Within PBE+U, Cs4MnSn2O7 (space group P-1) is found to have a net moment of 0.36 μB per atom.
Within HSE, RbGeI3 (space group Pm-3m) is found to have a calculated smallest direct gap of 0.830 eV.